Calculated properties

r2SCAN+rVV10 gives the band of the torsion of CH3 bonded to N (mixed with the torsion of CH3 bonded to C; Hf-N stretch of N bonded to two C and Hf; one mode per cell) at the reacting site after the step Si-H* + Hf(NEtMe)4 → Si-Hf(NEtMe)3* + HNEtMe on H-terminated Si(111) (one H per surface Si atom) (slab model with a cell area of 1.2 nm²) (remark: the product may have lower forms) a harm. freq. of 310 cm^-1 and a harmonic frequency with H replaced by D of 261 cm^-1.